Simulation summary

r2SCAN+rVV10 predicts that TlAsTe2(11-20) surface (space group R3m, #160) (10.4 Å film) has an electron affinity χ of 3.9 eV. HSE06 gives SnPtMg2(0001) surface (space group P63/mmc, #194) (12.6 Å film) (remark: doubtful) a workfunction of 2.6 eV.